Computed values

Formula; Space group; Functional; Result
TmRu3B2; P6/mmm; DFT-PBE; formation energy per atom -0.47 eV/atom
hexagonal chromium gallium carbide; P63/mmc; DFT (r2SCAN); "largest atomic magnetic moment 1.84 Bohr magnetons; μ0M 0.00 T; modulus of the electron spin polarization P(EF) 0.0 %; ferromagnetic stabilization energy relative to the lowest competing magnetic order -102 meV per magnetic atom"